First-principles data

| Compound | System | Theory | Remark | Result |
|---|---|---|---|---|
| a-InGaO (In:Ga = 3:1) | In atom (with a share of the trapped electrons; neighbours O at 2.11, 2.20, 2.24 and 2.31 Å; nearest metal In at 2.71 Å; 4.65 Å from the defect) at an O vacancy holding one H (charge -1; as H on metal; the missing O was bonded to 2 In and 2 Ga; nearest metals Ga at 2.0 Å, In at 2.2 Å, In at 2.4 Å, Ga at 2.5 Å and Ga at 3.3 Å) | LAK ΔSCF on r²SCAN geometries | not checked against measurements; a learned potential made the glass; it may ionize in a larger cell; metals trap two of the electrons, and in HSE06 such forms are almost never as stable as charge +1; includes a lasting rearrangement of the glass; without the cell's charged background, about 0.2 eV higher per unit of positive charge | core-level In 3d binding-energy shift (relative to its element's mean in the defect-free film) -0.84 eV |
| m-ZrO2 (111) slab in vacuum (P21/c, 5 cation layers) | NH-for-O exchange at a coverage of 2 per 49 Å² on each surface | r²SCAN+rVV10 | not checked against measurements | surface energy (mean of both faces, relative to the crystal and free NH3 and H2O at 0 K) 2.20 J/m²; energy relative to the bulk monoclinic (P21/c) phase and free NH3 and H2O at 0 K 678.4 meV per cation; energy change from the bare film (per O replaced by NH, taking up NH3 and giving off H2O, negative if favorable) 0.980 eV |
| 2H-WSe2 | substitutional aluminum impurity at the tungsten site (Al_W) | r²SCAN+rVV10 with HSE06 band edges | the carriers may be the host's own; such peaks were too low in GaN; this method missed its lab check on levels | emission peak if radiative (electron capture at charge 0) 0.88 eV |
| MnP-type NiSi | diffusion of nickel-site chromium via nickel vacancies, path: the lowest for long-range travel along one line | DFT (r2SCAN) | a rival form or path lies close; not checked against measurements | migration volume (positive if pressure raises the barrier) 3.2 Å³; slope of the migration barrier with tensile biaxial strain in the (001) plane -197 meV/%; slope of the migration barrier with tensile strain under uniaxial stress along [100] -140 meV/% |